First-principles data

Q: What does r²SCAN + spin-orbit coupling give for holes in KCuZrS3 in Cmcm (remark: The undoped crystal's own electrons and holes change the coefficient by 10 μV/K or more up to 10¹⁹ per cm³ at 900 K, and the second set's often at heavier doping and lower temperature too. Those values hang on the gap, and on giving electrons and holes the same relaxation time. r2SCAN usually makes a gap too narrow. HSE06 gives these bands a gap of 1.49 eV)?
A: The Seebeck coefficient at 900 K and a carrier concentration of 1e+18 cm⁻³ is 179 uV/K, the Seebeck coefficient at 900 K and a carrier concentration of 1e+19 cm⁻³ is 420 uV/K, the Seebeck coefficient at 900 K and a carrier concentration of 1e+20 cm⁻³ is 248 uV/K and the Seebeck coefficient at 900 K and a carrier concentration of 1e+21 cm⁻³ is 84 uV/K.

Task: estimate the r²SCAN + spin-orbit coupling result for holes in SrS in Pm-3m.
Answer: Seebeck coefficient at 900 K and a carrier concentration of 1e+18 cm⁻³ 697 uV/K, Seebeck coefficient at 900 K and a carrier concentration of 1e+19 cm⁻³ 499 uV/K, Seebeck coefficient at 900 K and a carrier concentration of 1e+20 cm⁻³ 305 uV/K and Seebeck coefficient at 900 K and a carrier concentration of 1e+21 cm⁻³ 145 uV/K

Task: estimate the HSE06 + spin-orbit coupling result for p-type carriers in gold(I) bromide (AuBr) in P4₂/ncm.
Answer: Seebeck coefficient at 900 K and a carrier concentration of 1e+18 cm⁻³ 734 uV/K, Seebeck coefficient at 900 K and a carrier concentration of 1e+19 cm⁻³ 535 uV/K, Seebeck coefficient at 900 K and a carrier concentration of 1e+20 cm⁻³ 337 uV/K and Seebeck coefficient at 900 K and a carrier concentration of 1e+21 cm⁻³ 145 uV/K

Q: What does r²SCAN + spin-orbit coupling give for p-type carriers in BiAsTeSe₂ in R3m (remark: The undoped crystal's own electrons and holes change the coefficient by 10 μV/K or more up to 10¹⁸ per cm³ at 300 K, up to 10¹⁹ at 600 K and up to 10²⁰ at 900 K, and the second set's often at heavier doping and lower temperature too. Those values, of which some even have their sign reversed, hang on the gap, and on giving electrons and holes the same relaxation time. r2SCAN usually makes a gap too narrow. HSE06 gives these bands a gap of 0.24 eV)?
A: The Seebeck coefficient at 900 K and a carrier concentration of 1e+18 cm⁻³ is -26 uV/K, the Seebeck coefficient at 900 K and a carrier concentration of 1e+19 cm⁻³ is 62 uV/K, the Seebeck coefficient at 900 K and a carrier concentration of 1e+20 cm⁻³ is 262 uV/K and the Seebeck coefficient at 900 K and a carrier concentration of 1e+21 cm⁻³ is 130 uV/K.